4H-SiC [P63mc], interstitial C next to interstitial O, 4H polytype, charge +1, spin 1/2, about Cs symmetry | HSE06 hybrid DFT | total spin population on the C atoms: 0.78 electrons | total spin population on the O atoms: 0.01 electrons | total spin population on the Si atoms: 0.22 electrons